Simulation summary

When tetragonal GeHg2Se4 (I-4, tetragonal) (gap: own, wavelength: 589, thickness: 500) is calculated with DFT (r2SCAN), the theoretical energy of the absorption threshold above the fundamental gap is 0.05 eV, the theoretical Kane energy EP of the lowest direct interband transition is 5.04 eV, the real part of the complex refractive index at 589 nm is 3.31 and the birefringence at 589 nm is 0.105.
We ran an independent-particle absorption spectrum (r²SCAN, shifted to HSE06's gap) on tetragonal bismuth oxyselenide (I4/mmm, tetragonal) and found that its theoretical energy of the absorption threshold above the fundamental gap is 1.07 eV, its birefringence at 589 nm is 0.701 and its real part of the complex refractive index at 589 nm is 3.76.
When rhombohedral Cu3STaTe3 (R3m, rhombohedral) (gap: own, wavelength: 589, thickness: 500) is calculated with DFT (r2SCAN), the theoretical energy of the absorption threshold above the fundamental gap is 0.82 eV, the theoretical Kane energy EP of the lowest direct interband transition is 0.01 eV, the real part of the complex refractive index at 589 nm is 3.30 and the birefringence at 589 nm is 0.195.
We ran an independent-particle absorption spectrum (r²SCAN, shifted to HSE06's gap) on tetragonal Ga2GeTe (I-42d, tetragonal) (gap: HSE06, wavelength: 589, thickness: 500) and found that its theoretical energy of the absorption threshold above the fundamental gap is 0.10 eV, its real part of the complex refractive index at 589 nm is 4.46 and its birefringence at 589 nm is 0.101.